the reaction SiHF* → SiF* + H* on Si-terminated C54-TiSi2(111) was studied in harmonic transition-state theory on r²SCAN+rVV10//rev-vdW-DF2 (remark: the same calculation in rev-vdW-DF2 missed its lab check on barriers; the surface itself rearranges), where its log10 of the forward rate constant in s⁻¹ (200 °C) equals 6.5, its log10 of the forward rate constant in s⁻¹ (300 °C) equals 7.5, its log10 of the forward rate constant in s⁻¹ (400 °C) equals 8.3 and its log10 of the backward rate constant in s⁻¹ (300 °C, per site at unit coverages) equals 9.6.